DFT results

GGA-PBEsol predicts that Co8Fe (I4/mmm, no. 139) (under uniaxial strain of +2% in the [110] direction) has a lattice constant a of 7.433 Å, a lattice constant c of 3.447 Å, a density of 9.199 g/cm³, a mean distance to the nearest neighbour of 2.426 Å, a shortest distance from Co to its first shell of neighbours of 2.408 Å and a longest distance from Co to its first shell of neighbours of 2.513 Å. GGA-PBEsol gives CoScZn (Imma, no. 74) an energy of formation of -0.35 eV/atom.